We ran r2SCAN+rVV10 on the band of the bend of OH bonded to Si (mixed with the Si-O stretch of OH bonded to Si; 3 modes per cell) at the reacting site after the step O-H* + O-HfBr3* → (O)2HfBr2* + HBr (earlier: HfBr4 binds at O-H and loses Br as HBr) on SiO2 (amorphous, surface OH: 4.1 nm⁻²) (cell covering 1.5 square nanometres) (remark: such values missed their lab check in r2SCAN+rVV10; one small patch, and a learned potential made the glass; the product may have lower forms; less sure, as it couples to atoms that were held) and found that its harmonic wavenumber of the lowest mode in the band is 857 cm^-1, its highest harmonic frequency in the band is 899 cm^-1, its harmonic wavenumber for polarization perpendicular to the surface is 867 cm^-1 and its harmonic wavenumber ν̃ probed by an in-plane electric field is 884 cm^-1.